- interstitial H near the GeO2/Ge(001) interface, 5.0 Å into the amorphous GeO2 from interface 1, bonded to 1 O at charge +1, bonded to 1 O at charge -1: r²SCAN (remark: one site in one model; a metastable level in HSE06; includes a wider rearrangement of the stack; the H stays a proton, with its electrons on the stack's own atoms; not converged with the cell's size; the same calculation in HSE06 missed its lab check) E_t − E_v (0/-1), Ge 0.21 eV